* tetragonal Au1 Ba2 Sn1 (space group P4/mmm): r²SCAN calculated E_g (with SOC) 0.00 eV
* Ta2Nb4Mo (space group P-1): r²SCAN calculated E_g (with SOC) 0.00 eV
* tetragonal Ag3 Ir1 Sc4 (space group P4/mmm): r²SCAN calculated E_g (with SOC) 0.00 eV
* Zr6SiTe2 (space group P-62m): r²SCAN calculated E_g (with SOC) 0.00 eV
* orthorhombic La1 Te4 Y2 (space group Cmcm): HSE calculated E_g (with SOC) 0.00 eV
* tetragonal Au1 Ge3 Ir4 La2 (space group P-4m2): r²SCAN calculated E_g (with SOC) 0.00 eV
* monoclinic Cu4 Fe1 Pt7 (space group C2/m): r²SCAN calculated E_g (with SOC) 0.00 eV
* hexagonal Ag1 Au1 Ba2 Sb2 (space group P-6m2): HSE calculated E_g (with SOC) 0.00 eV
* rhombohedral Ga2 Pd1 Pt2 (space group R-3m): r²SCAN calculated E_g (with SOC) 0.00 eV
* Ta6V3Fe3C2 (space group Imm2): r²SCAN calculated E_g (with SOC) 0.00 eV
* La2NiIr4Si3 (space group P-4m2): r²SCAN calculated E_g (with SOC) 0.00 eV
* tetragonal Au1 Nb2 Sn1 (space group I4/mmm): r²SCAN calculated E_g (with SOC) 0.00 eV
* monoclinic Hf1 Se4 Ta1 (space group C2/m): r²SCAN+rVV10 calculated E_g (with SOC) 0.00 eV
* UNiB4 (space group I4/mmm): r²SCAN calculated E_g (with SOC) 0.00 eV
* tetragonal Pt1 Rh4 Ti5 (space group P4/mmm): r²SCAN calculated E_g (with SOC) 0.00 eV
* Sr2CmNbO6 (space group P21/c): r²SCAN calculated E_g (with SOC) 2.15 eV
* monoclinic Ge2 Pt4 Y3 (space group C2/m): r²SCAN calculated E_g (with SOC) 0.00 eV
* rhombohedral Ag1 Sb2 Se3 Te1 (space group R-3m): HSE calculated E_g (with SOC) 0.00 eV
* monoclinic Al2 Au6 Pd1 (space group C2/m): r²SCAN calculated E_g (with SOC) 0.00 eV
* WO2I2 (space group P4/mmm): HSE calculated E_g (with SOC) 0.00 eV
* monoclinic Ag2 Ir1 O5 (space group C2/c): HSE calculated E_g (with SOC) 0.00 eV
* CsRb4K3F8 (space group R-3m): HSE calculated E_g (with SOC) 7.37 eV
* monoclinic Br12 Ca5 Sr1 (space group C2/m): HSE calculated E_g (with SOC) 5.68 eV
* tetragonal Ba2 Ge1 In3 Pt4 (space group P-4m2): r²SCAN calculated E_g (with SOC) 0.00 eV
* monoclinic As2 Au1 Sc6 Se3 (space group C2/m): r²SCAN calculated E_g (with SOC) 0.00 eV
* orthorhombic ordered Ba0.5Sr0.5Ir (space group Amm2): r²SCAN calculated E_g (with SOC) 0.00 eV
* monoclinic Ge1 In2 Sn1 Te4 (space group P2/m): HSE calculated E_g (with SOC) 0.00 eV
* monoclinic Au3 Ba7 Pt1 (space group Cm): r²SCAN calculated E_g (with SOC) 0.00 eV
* tetragonal Ag3 Ba2 Li1 Sb4 (space group P-4m2): r²SCAN+rVV10 calculated E_g (with SOC) 0.00 eV
* tetragonal La5 Sn2 Zn1 (space group I4/mcm): r²SCAN calculated E_g (with SOC) 0.00 eV
* rhombohedral As1 Ba8 I4 Sb3 (space group R-3m): r²SCAN+rVV10 calculated E_g (with SOC) 1.03 eV
* orthorhombic Cr1 Ir1 Te1 (space group Cmcm): r²SCAN+rVV10 calculated E_g (with SOC) 0.00 eV